DFT results

compound; space group; method; volume [Å³ per atom]
Co5NiGe4; Pm; PBEsol; 12.5